| Compound | Symmetry | Case | experiment | Functional | Result |
|---|---|---|---|---|---|
| scandium oxide | R3m, No. 160 | uniaxial strain ε = +0.5% along [1-100] | unstrained Sc2O3 (bixbyite, Ia-3): band gap 6.3 eV | GLLB-SC | computed band gap E_g 5.93 eV |
| Al2NP | R3m | - | - | r2SCAN meta-GGA | formation energy from the elements -0.83 eV/atom |